## decomposition of surface-bound BH2 to surface-bound BH and hydrogen adatom on Rh(100)
r²SCAN+rVV10//rev-vdW-DF2 results
remark: not checked against measurements
reaction energy (each species adsorbed separately): -0.21 eV

## non-crystalline Ga-Zn oxide of metal composition Ga:Zn = 5:1, Ga atom (bonded to 4 O; 3.25 Å from the defect) at interstitial H (charge -1; as a hydroxyl; nearest metals Ga at 2.3 Å, Ga at 2.4 Å, Ga at 2.4 Å, Zn at 2.7 Å and Ga at 3.1 Å)
r²SCAN results
remark: not checked against measurements; a learned potential made the glass; metals trap two of the electrons; includes a lasting rearrangement of the glass; without the cell's charged background, about 0.2 eV higher per unit of positive charge; with the core hole its sign may differ
initial-state Ga 1s binding-energy shift (relative to its element's mean in the defect-free film): 0.42 eV
initial-state Ga 1s binding-energy shift (relative to the same atom without the defect): -0.06 eV

## the aqueous conversion of [VO(SO4)(H2O)4] (distorted octahedral, doublet, ligand bound by 1 sulfuryl O) to [VO(SO4)(H2O)2] (square pyramidal, doublet, ligand bound by 2 sulfuryl O), balanced by liquid water; ligand, in any protonation state: sulfate
LC-ωPBE-D3(BJ)/SMD//B3LYP-D4 with no outer waters results
remark: not checked against measurements
standard Gibbs energy change at 25 °C: -3.8 kJ/mol

## isolated Hf adatom on Ni(111) at an A step (square microfacet)
transition-state theory on RPBE results
remark: the same calculation in r2SCAN+rVV10 missed its lab check on barriers
rate per path of hopping on the terrace (25 °C): 5.6e+10 s⁻¹

## antipolar orthorhombic (Pbca) HfO2 with Al on 6.25% of the cation sites and V on 6.25% of the cation sites, stress-free, one quasi-random Hf28Al2V2O64 cell
r²SCAN results
remark: not checked against measurements
energy relative to the polar Pca21 phase: 25.4 meV per formula unit

## the product complex of the gas-phase protolysis Rh(C2H4)2(acac) + N2H4 → Rh(NH2NH)(C2H4)2 + Hacac, singlet; Hacac: acetylacetone (enol), acac: acetylacetonate
r²SCAN-D4//ωB97X-D3(BJ) results
remark: not checked against measurements
enthalpy at 298 K relative to the separated reactants: 44.9 kJ/mol

## 3C-GaP, point defect Au(Ga)
HSE06 results
remark: may be too deep
emission width at 300 K (hole capture at charge -2): 0.22 eV

## amorphous HfO2 with a surface OH density of 6.7 nm⁻², Si atom (in SiH2; bonded to 2 H, and to 2 O of the surface) of reacted SiH2 (turned into H3OSi (with OH from the slab, on O)), surface coverage 0.84 nm⁻²
r²SCAN ΔSCF on r²SCAN+rVV10 geometries results
remark: its lab check passed, but had no case like this; one small patch, and a learned potential made the glass; other products may be lower; less sure, as electrons probably drifted into a level that the hole pulls down
core-level Si 2p3/2 binding energy (from the vacuum level of the adsorbate-free surface, calibrated to one measured line): 105.95 eV

## vacuum-separated HfO2 (101) slab containing 6 cation planes and constructed from the tetragonal structure (space group P42/nmc), indexed on a 3.6 × 3.6 × 5.2 Å cell, with 2 H2O taken up on each face, doped with 2 Y for Hf and 1 O vacancy per 45 Å² cell, dopants in the outermost cation layer at the face with the lower vacuum level before doping
one-shot HSE06 on r²SCAN+rVV10 orbitals and geometries results
remark: the same calculation in r2SCAN+rVV10 missed its lab check; includes the doped film's leaving its phase; the doped film is only metastable with the dopants in the middle
segregation energy from the film's middle (negative if favorable): -0.397 eV per Y

## the reaction Zr(N(CH3)2)3(Cp)* + H* → Zr(N(CH3)2)3* + CpH* on Si-terminated ZrSi2(021) (axes c < a < b)
rev-vdW-DF2 results
remark: this method puts whole depositions too far uphill
reaction energy (each species adsorbed separately): -0.59 eV

## alpha-Al2O3, Mg(Al)–F(O) pair, charge -1, spin 1/2, about C1 symmetry, nucleus: O with 4 Al at 1.86 to 1.99 Å, 1.9 Å from the atom with the most spin
HSE06 results
remark: this charge is never the stable one
net p spin on the atom (in its PAW sphere): 0.013 electrons

## 4H-SiC, S(C)–Ge(Si) pair, on the C h site and the Si h site, net spin polarization 0 μB in the +2 charge state and 1 μB in the +1 charge state
HSE06 + one-dimensional multiphonon theory results
remark: the pair isn't bound at some charges; from an extrapolated curve; near or past the s-wave limit, so it only shows fast capture; such values missed their lab check badly, and real capture can be far faster
direct multiphonon capture cross-section at 300 K (electron capture at charge +2): 1.7e-13 cm²
direct multiphonon capture cross-section at 150 K (electron capture at charge +2): 3e-13 cm²
direct multiphonon capture cross-section at 450 K (electron capture at charge +2): 1.3e-13 cm²
direct multiphonon capture coefficient at 300 K (electron capture at charge +2): 3.3e-06 cm³/s
activation energy of the capture cross-section near 300 K (electron capture at charge +2): -0.02 eV

## α-cristobalite SiO2(101) surface with 4.9 NH2 groups per nm², etch step (*O)3Si(NH2) + HCl(g) → (*O)2SiCl(NH2) + *OH (HCl breaking the Si-O back bond), cell area 1.63 nm²
transition-state theory on HSE06-D3(BJ)//r²SCAN+rVV10 with a CCSD(T) cluster correction results
remark: r2SCAN+rVV10 missed its lab check on barriers; a higher saddle may lie on the way; a proton is already shared or passed in the adsorbed state; the surface is metastable, as it has a lower form
log10 of the rate constant of crossing the barrier in s⁻¹ (from the adsorbed state, 25 °C): -19.2
log10 of the rate constant of crossing the barrier in s⁻¹ (from the adsorbed state, 250 °C): -5.5
log10 of the rate constant of crossing the barrier in s⁻¹ (from the adsorbed state, 600 °C): 1.8

## ordered GeSe0.75S0.25 in P-1, point defect H(i), chemically ordered alloy
r²SCAN+rVV10 results
Bader charge of the H atom (defect charge +1): -0.26 e
Bader charge of the H atom (defect charge -1): -0.41 e

## clean C54 TiSi2(001) surface, Cl atom (bonded to Ti of the surface; one of 2 alike) of reacted SOCl2 (split into S (on Si and Ti), O (on Si and Ti) and 2 × Cl (on Ti)), surface coverage 0.64 nm⁻²
r²SCAN+rVV10 results
remark: the thin slab distorts; the surface is metastable, as it has a lower form; other products may be lower
bond length Cl-Ti (to the surface): 2.26 Å
height above the adsorbate-free surface's top heavy atom: 2.4 Å

## adsorbate-free AlN(10-10), band of the symmetric Si-C stretch of CH3 bonded to Si (mixed with the Al-N stretch of N bonded to three Al and Si; skeletal bend at Al bonded to four N; the higher in wavenumber of 2 such; one mode per cell) at the reacting site after the step SiMe3(NMe2) → SiMe3* + NMe2*, 0.9 nm² surface cell
PBEsol results
remark: the product may have lower forms
mean length of the stretching bonds: 1.871 Å